{"compound": "free pair of neutral calcium and thallium atoms", "system": "positive sign corresponds to δ+ on Tl, lowest electronic state obtained", "method": "scalar-relativistic r2SCAN", "dipole moment at a separation of 1.3 Å [D]": -7.14, "dipole moment at a separation of 1.4 Å [D]": -1.28, "dipole moment at a separation of 1.5 Å [D]": -1.68, "dipole moment at a separation of 1.6 Å [D]": -1.88, "dipole moment at a separation of 1.8 Å [D]": -1.98, "dipole moment at a separation of 2 Å [D]": -2.22}
{"compound": "free pair of neutral fluorine and tin atoms", "system": "positive sign corresponds to δ+ on Sn, lowest electronic state obtained", "method": "scalar-relativistic r2SCAN", "dipole moment at a separation of 0.2 Å [D]": -1.99, "dipole moment at a separation of 0.25 Å [D]": -2.50, "dipole moment at a separation of 0.3 Å [D]": -2.97, "dipole moment at a separation of 0.35 Å [D]": -3.68, "dipole moment at a separation of 0.4 Å [D]": 1.02, "dipole moment at a separation of 0.45 Å [D]": 1.58}